Calculated properties

We ran rev-vdW-DF2 on Al/Co-terminated CoAl(110) with one outermost Al atom replaced by Ir (remark: this method missed its lab check on pure metals) and found that its E_f(Ir_Al) with respect to solid Ir and Al is 1.72 eV and its E_segr from a like site at 4.1 Å depth to this site (negative if exothermic) is -0.57 eV.

When a Ga atom (bonded to 4 O and 1 H; to 4 O without the defect; 2.08 Å from the defect) at an O vacancy holding one H (charge -1; as H on metal; the missing O was bonded to 2 Ga and 2 Zn; nearest metals Zn at 1.6 Å, Ga at 1.8 Å, Ga at 2.1 Å, Zn at 2.2 Å and Ga at 3.2 Å) in amorphous Ga-Zn oxide (Ga:Zn = 5:1) is calculated with r2SCAN (remark: such values missed their lab check; a learned potential made the glass; metals trap two of the electrons), the C_Q(⁷¹Ga) is 14.7 MHz and the quadrupolar asymmetry parameter η_Q is 0.64.

When an O atom (neighbours Zn at 1.94 Å (which has 4 O), Zn at 1.98 Å (4 O), In at 2.21 Å (6 O), In at 2.26 Å (5 O); 2.57 Å from the defect) at interstitial H (charge -1; as H on metal; nearest metals Zn at 1.7 Å, In at 2.0 Å, Zn at 2.5 Å, Zn at 3.2 Å and In at 3.3 Å) in indium zinc oxide (amorphous, 5 In per 1 Zn) is calculated with HSE06 on r²SCAN geometries (remark: such values missed their lab check; a learned potential made the glass; usually not the lowest form at this charge), the nuclear quadrupole coupling constant C_Q of ¹⁷O is -2.01 MHz and the quadrupolar asymmetry parameter η_Q is 0.34.

When Cu substituting for Ni at the coincidence interface of NiAl(110) with bcc Ta(110) (substituting on the most open Ni site, one solute atom per 0.70 nm², matched at 2:3 surface cells, rotated by 0°, Ta strained by 0.1% and 0.1%) is calculated with r2SCAN (remark: not checked against measurements; an idealized interface, with no sites tried inside the Ta), the impurity segregation energy with respect to a substitutional lattice site in bulk NiAl (negative if bound) is -0.02 eV.

We ran DD-r²SCAN on the (V_Si + Cl_C) complex in 4H-SiC (hk pair with h on the C sublattice and k on the Si sublattice, net magnetic moment 2 μB when the charge is +1 and 1 μB when it is 0) (remark: the spin is unsure) and found that its mass-weighted atomic displacement between the relaxed +1 and 0 charge states is 0.81 amu^½ Å and its largest atomic displacement between the +1 and 0 charge states is 0.07 angstrom.

When vanadium at the B position in zinc-blende BN (total magnetic moment 1 μB for q = +1 and 2 μB for q = 0) is calculated with r2SCAN (remark: such values missed their lab check), the emission FWHM at 0 K for electron capture in charge state +1 is 0.59 eV and the emission FWHM at 0 K for hole capture in charge state 0 is 0.56 eV.

We ran harmonic transition-state theory on optB88-vdW//rev-vdW-DF2 on the conversion of adsorbed Ru(acac)2(CO)2 into adsorbed Ru(acac)2(CO) plus adsorbed CO on Ru(0001) covered beforehand with 12.6 Si per nm² (1.59 nm² cell, acac: acetylacetonate) (remark: the same calculation in rev-vdW-DF2 missed its lab check on clean surfaces' barriers; the layer has a lower arrangement that the search missed; the search may have missed a lower arrangement of the layer; DFT didn't follow the whole path; may be too fast, as any rise to the separated fragments isn't counted) and found that its log10 γ at 300 °C, γ = reaction probability per gas-surface collision is -6.1.

When Cr_Ge at the perfect screw dislocation in Ge (Fd-3m) (Burgers vector 1/2⟨110⟩, line along ⟨110⟩, core structure: glide set, reconstructed with a double period, one defect per 16.1 Å of line) is calculated with r2SCAN (remark: not checked against measurements), the ε(0/-1) − E_VBM in the bulk is 0.32 eV.

We ran r²SCAN ΔSCF on HSE06 geometries on an O atom (bonded to 1 Ga at 2.00 Å and 3 Hf at 2.10 to 2.31 Å; 2.4 Å from the defect's centre; 1.5 Å into the amorphous HfO2 from the interface) at an O vacancy (charge 0; 2.0 Å into the amorphous HfO2 from the interface) in a stack of amorphous HfO2 on amorphous InGa3Zn2O8 (remark: atoms' shifts narrowly missed their lab check; one small model of the interface; this charge may be bound only by the small cell) and found that its defect-induced shift in the O 1s binding energy of the same atom is 0.04 eV.

When an O vacancy with added Cl near the interface of amorphous HfO2 on amorphous SiO2 (1.2 Å into the amorphous HfO2 from interface 1) is calculated with HSE06 (remark: one site in one model; a nearby site is lower; a lower state of another sort isn't counted; a lower structure may be missing; includes a wider rearrangement of the stack; not checked against measurements), the ΔE of the passivation reaction with Cl2 molecules as reference, E_F = midgap of a-HfO2 (ΔE < 0 exothermic) is -2.41 eV and the ΔE_pass for HCl → passivated defect + 1/2 H2, E_F at midgap of a-HfO2 (negative = exothermic) is -1.43 eV.

We ran r²SCAN+rVV10 with PBEsol's Born charges and ε∞ on a (110)-oriented SrZrO3/BaZrO3 perovskite superlattice (1 and 1 cation planes alternating, σ = 0, space group P42/nmc, pseudocubic a ≤ b, monodomain, T = 0 K, strain held fixed) (remark: not checked against measurements; functionals disagree on whether it's polar) and found that its k value normal to the layers between fields of ±1 MV/cm is 41.7, its polarization change ΔP_⊥ under 1 MV/cm applied normal to the layers is 3.60 μC cm⁻² and its energy storage density at 1 MV/cm perpendicular to the layers is 1.80 J/cm³.

When an O atom (bonded to 2 In and 2 Zn; 2.61 Å from the defect) at an O vacancy with one H 2.4 Å away (charge -1; as H on metal; the missing O was bonded to 3 In and 1 Ga; the metals nearest to the vacant site are Ga at 1.4 Å, In at 1.9 Å, In at 2.1 Å, In at 2.5 Å and Ga at 3.4 Å) in amorphous InGaZnO4 is calculated with r2SCAN (remark: not checked against measurements; a learned potential made the glass; it may ionize in a larger cell; metals trap two of the electrons, and in HSE06 such forms are almost never as stable as charge +1; without the cell's charged background, about 0.2 eV higher per unit of positive charge; with the core hole its sign may differ), the O 1s XPS binding energy shift (initial-state approximation) referenced to the mean of all O sites in the defect-free film is -0.28 eV and the initial-state contribution to the O 1s binding energy shift, referenced to the same atom with no defect present is -0.20 eV.

When a C atom (in C2H5Al; bonded to 2 H, C and Al) of the adsorbed product of the step O-H* + O-AlEt2* → (O)2AlEt* + C2H6 (earlier: AlEt3 monomer binds at O-H and loses Et as C2H6) on amorphous Ta2O5 with a surface OH density of 4.7 nm⁻² (0.79 nm⁻² coverage) is calculated with r²SCAN on r²SCAN+rVV10 geometries (remark: one small patch, and a learned potential made the glass; the surface is metastable, as it has a lower form; the product may have lower forms), the atoms-in-molecules (AIM) charge on C in the ground state is -0.67 e, the final-state partial charge on C from Bader analysis, including the charge of the core hole is -1.33 e and the screening electrons gained by the adsorbate with the core hole (Bader count, which overstates charge transfer) is 0.13.

We ran HSE06 on a missing arsenic atom near the interface of In0.5Ga0.5P coherently grown on GaAs(001) (distance from interface 1 into GaAs = 4.9 Å, 4 bonds to Ga) (remark: one site in one model; one charge is only metastable; this method missed its lab check) and found that its ΔQ between the relaxed geometries of charge states +3 and +1 is 14.6 amu^½ Å.

When the reaction Sc(acac)2* → Sc(CH3C(O)CHC(CH2)O)(acac)* + H* on Sc/Si-terminated ScSi(010) (axes c < a < b) (acac: acetylacetonate) is calculated with rev-vdW-DF2 (remark: this method puts whole depositions too far uphill), the reaction energy for separately adsorbed reactants and products is -0.40 eV.

We ran rev-vdW-DF2 on the band of the C-O stretch of O bonded to C and Hf (mixed with the Hf-O stretch of O bonded to C and Hf; one mode per cell) at the reacting site after the step O-HfCl3* + tBuOH → O-HfCl2(OtBu)* + HCl (earlier: HfCl4 binds at O-H and loses Cl as HCl) on SiO2(101) (α-cristobalite, 4.9 single silanols/nm²) (cell area 1.6 nm²) (remark: not checked against measurements; the product may have lower forms) and found that its IR intensity per cell with the field normal to the surface is 79 km/mol.